Benchmark for K2CeF6 (P-62m)

### Lattice constant c
| source | value | notes |
|---|---|---|
| PBEsol | 3.698 Å | calculated |
| lab | 3.71 Å | hexagonal |

### Lattice constant a
| source | value | notes |
|---|---|---|
| PBEsol | 6.509 Å | calculated |
| lab | 6.52 Å | hexagonal |